r2SCAN+rVV10 run on YCo2Zn10 (No. 12), neutral Zn antisite on the Co site, 26 atoms/cell finished: DOS near EF (about ±0.4 eV) = 0.352 states/eV per atom, DOS spin polarization near EF = -10.14 %, total magnetization of the cell = 4.742 Bohr magnetons, maximum spin magnetic moment on a single atom = 1.658 Bohr magnetons
DFT (r2SCAN) run on WNi7 (No. 187), neutral Ni vacancy (site 1 of 3), 24 atoms/cell (remark: doubtful: the average over energy may be far from the value at the Fermi level itself, and can even change the other way) finished: DOS near EF (about ±0.4 eV) = 1.179 states/eV per atom
DFT (PBEsol) run on HfZrIr4Zn2 (No. 123) (remark: doubtful) finished: DOS near EF (about ±0.4 eV) = 0.198 states/eV per atom
DFT (PBEsol) run on Ti3Ir2NiInAl2 (Amm2), neutral Al vacancy, 27-atom cell finished: DOS near EF (about ±0.4 eV) = 0.594 states/eV per atom
DFT (r2SCAN) run on Zr5Pb3 (No. 193) finished: DOS near EF (about ±0.4 eV) = 0.641 states/eV per atom
PBEsol+SOC run on Hf2CrIr (No. 123) finished: DOS near EF (about ±0.4 eV) = 0.801 states/eV per atom, maximum spin magnetic moment on a single atom = 1.163 Bohr magnetons, maximum absolute local orbital moment = 0.046 Bohr magnetons
DFT (r2SCAN) run on Y6C2N (No. 12), neutral C vacancy, 36 atoms/cell (remark: doubtful: the average over energy may be far from the value at the Fermi level itself, and can even change the other way) finished: DOS near EF (about ±0.4 eV) = 0.762 states/eV per atom
N12 run on YNi2In (No. 194), neutral Ni vacancy, 32 atoms/cell finished: DOS near EF (about ±0.4 eV) = 0.685 states/eV per atom
LDA+SOC run on Ca2Zn7In (No. 115), Ni-for-Zn substitution (site 3 of 5), 14.3% Ni substitution finished: DOS near EF (about ±0.4 eV) = 0.521 states/eV per atom
hybrid DFT (HSE06) run on Ti3Pd2Al2 (No. 166) finished: DOS near EF (about ±0.4 eV) = 0.296 states/eV per atom, DOS spin polarization near EF = 25.13 %, maximum spin magnetic moment on a single atom = 1.333 Bohr magnetons
DFT (PBEsol) run on TaFeIr6 (No. 51) (remark: not the ground state) finished: DOS near EF (about ±0.4 eV) = 0.787 states/eV per atom, DOS spin polarization near EF = 9.92 %, maximum spin magnetic moment on a single atom = 2.801 Bohr magnetons
r2SCAN+rVV10 run on ZrWGe (No. 62) finished: DOS near EF (about ±0.4 eV) = 0.382 states/eV per atom
WC run on Ba3LaFe2O9 (No. 164), neutral Ba vacancy (9-fold site), 30 atoms/cell finished: DOS near EF (about ±0.4 eV) = 0.264 states/eV per atom, DOS spin polarization near EF = -42.28 %, total magnetization of the cell = 12 Bohr magnetons, maximum spin magnetic moment on a single atom = 2.326 Bohr magnetons
vdW-DF-cx run on Ta2Se (No. 129), Sb-for-Ta substitution (13-fold site), 25% Sb substitution (remark: doubtful: the average over energy may be far from the value at the Fermi level itself, and can even change the other way) finished: DOS near EF (about ±0.4 eV) = 0.543 states/eV per atom
r2SCAN+SOC run on SrRh4P3 (No. 123) finished: DOS near EF (about ±0.4 eV) = 0.355 states/eV per atom
hybrid DFT (HSE06) run on Ba2Pd4AuSb3 (No. 115), neutral Sb vacancy (5-fold site), 30 atoms/cell finished: DOS near EF (about ±0.4 eV) = 0.347 states/eV per atom
TASK run on NiAl2B2 (P4/mbm) finished: DOS near EF (about ±0.4 eV) = 0.267 states/eV per atom
HISS run on Ta2PdSe6 (No. 12), S-for-Se substitution (site 2 of 3), on 1 of 18 sublattice sites finished: DOS near EF (about ±0.4 eV) = 0.099 states/eV per atom
N12 run on W2Mo2Ir3Pt (Pmm2) finished: DOS near EF (about ±0.4 eV) = 0.597 states/eV per atom
r2SCAN+rVV10 run on Ti8CN4 (No. 115), Sn-for-Ti substitution (site 1 of 4), on 1 of 16 sublattice sites finished: DOS near EF (about ±0.4 eV) = 0.530 states/eV per atom
DFT (r2SCAN) run on MnPt8 (No. 139) finished: DOS near EF (about ±0.4 eV) = 1.015 states/eV per atom, DOS spin polarization near EF = 14.49 %, maximum spin magnetic moment on a single atom = 4.122 Bohr magnetons
DFT (r2SCAN) run on Ba7ZrCa4Au4 (No. 8), middle dopant–dopant configuration finished: DOS near EF (about ±0.4 eV) = 0.992 states/eV per atom
DFT (PBEsol) run on Y2Pt3CuGa4 (No. 115) (remark: doubtful: it relaxed to a cell whose proportions differ from the given one's by over 8%) finished: DOS near EF (about ±0.4 eV) = 0.527 states/eV per atom
DFT (LDA) run on MgZrGa2 (No. 123) finished: DOS near EF (about ±0.4 eV) = 0.322 states/eV per atom